DFT results

Formula  Space group  Case  Functional  Remark  Work function [eV]  experiment
NbMoSe4  Pmma  2D slab, 1L  PBE+D3(BJ)  -  5.45  -
(001) C54 titanium disilicide surface  Fddd  8.5 Å slab  PW91  -  3.73  TiSi2 (Fddd): work function 4 eV
(001) zirconium dodecaboride surface  Fm-3m  7.4 Å slab  PBE  -  5.37  -
IrAsI  P3m1  2D slab, 4-layer-thick film  PBE  doubtful  4.35  -